VNbN2 in P-6m2 by rev-vdW-DF2 (remark: doubtful: it includes the strain energy of another functional's geometry) → energy relative to the ordered Pmm2 structure 1.243 meV atom⁻¹
low quartz (silicon(IV) oxide), +0.5% biaxial strain in the (0001) plane by PET-OMAD-S+D3(BJ) (machine-learned potential) → energy difference ΔE with respect to the unstrained lattice 0.155 meV atom⁻¹, mean in-plane stress σ_∥ (positive = tensile) 0.400 GPa
ordered Cd0.5Zn0.5S in R3m, -0.8% uniaxial strain along [0001] by DFT-r2SCAN → cell parameter a 3.977 Å, unit cell dimension c 19.55 Å, calculated density 4.499 g cm⁻³, mean NN distance 2.381 Å, smallest first-neighbour distance of zinc 2.314 Å, distance from Zn to its farthest first-shell neighbor 2.397 Å
NbWMo3 in Fmm2 by MACE-MPA-0 (machine-learned potential) (remark: without LO-TO splitting) → highest-frequency Γ mode without LO–TO splitting 238 1/cm
SnGaCaH in P3m1 by DFT-PBE → calculated minimum vertical band gap 0.715 eV
ScBN2 in Cm, +0.8% biaxial strain in the (100) plane by DFT-PBEsol → volume 10 Å³ per atom
Al2GaBAs4 in P3m1 by DFT-PBEsol → calculated density 4.390 g cm⁻³, mean NN distance 2.312 Å, cell parameter a 3.844 Å, unit cell dimension c 12.84 Å, mean first-shell distance at the As site 2.368 Å
ordered Ga0.75Al0.25N in Amm2 by MACE-MPA-0 (machine-learned potential) → ΔE_f -0.8 eV per atom
SnWO5 in I4mm by DFT-PBEsol → volume 19 Å³ per atom
NiCoW2 in Pmmm, +0.75% biaxial strain in the (001) plane by DFT-PBE → electronic density of states near the Fermi level (within about 0.2 eV) 0.743 states/eV per atom, mean Fermi speed 3.691 10⁵ m/s, energy difference ΔE with respect to the unstrained lattice 2.353 meV atom⁻¹, mean in-plane stress σ_∥ (positive = tensile) 3.994 GPa
Mo4Te3 in R-3m, -0.8% biaxial strain in the (0001) plane by PET-OMAD-S (machine-learned potential) → energy difference ΔE with respect to the unstrained lattice 1.779 meV atom⁻¹, mean in-plane stress σ_∥ (positive = tensile) -1.875 GPa
ordered MoSe1.5Te0.5 in P3m1, P3m1 order with 24% unlike pairs by PET-OMat-S+D3(BJ) (machine-learned potential) → volume 21 Å³ per atom
In6P3As2Sb in P-4m2, at 8 GPa by DFT-PBEsol → volume 25 Å³ per atom
rocksalt columbium carbide in Fm-3m by DFT (LDA) → electronic density of states near the Fermi level (within about 0.2 eV) 0.363 states/eV per atom, mean Fermi speed 8.151 10⁵ m/s, free-carrier plasma energy averaged over all directions 7.563 eV, directionally averaged resistivity–mean free path product 7.073 10⁻¹⁶ Ω m²
SnZrSr2O6 in I4/m, +2.25% biaxial strain in the (001) plane by DFT-PBEsol (remark: doubtful) → harmonic average of the effective mass of holes over crystal directions 2.091 mₑ
Sn2RbAs3O12 in R-3, on the lattice of RbSn2P3O12 by DFT-r2SCAN → harmonic average of the effective mass of holes over crystal directions 2.603 mₑ
Sr2IrNiO6 in I4/m, at 8 GPa by DFT-PBE → volume 12 Å³ per atom
ReW2NbSe8 in P3m1, +1.5% shear strain between [11-20] and [1-100] by PBE+D3(BJ) → electronic density of states near the Fermi level (within about 0.4 eV) 0.383 states/eV per atom, DOS spin polarization near E_F 11.24 %, largest local magnetic moment (spin contribution) 0.458 μ_B, energy difference ΔE with respect to the unstrained lattice 0.739 meV atom⁻¹, σ_shear 0.774 GPa
Ru2PtNi in P3m1, -1.5% biaxial strain in the (0001) plane, other dimensions held by DFT-r2SCAN → mean NN distance 2.550 Å, smallest first-neighbour distance of platinum 2.619 Å, distance from Pt to its farthest first-shell neighbor 2.758 Å
ordered Sc0.75In0.25N in R-3m, +1.6% biaxial strain in the (0001) plane by DFT-PBEsol → calculated minimum vertical band gap 1.716 eV
SnPbO2, 2D form by PBE0@PBE → calculated minimum vertical band gap 4.170 eV
TaNbC2 in P4/mmm, +2% biaxial strain in the (110) plane by DFT-PBEsol → volume 11 Å³ per atom
AlRhMo in Pmmm by SevenNet-0 (machine-learned potential) (remark: without LO-TO splitting) → highest-frequency Γ mode without LO–TO splitting 407 1/cm
PtTaSe4 in P2/m by vdW-DF → volume 26 Å³ per atom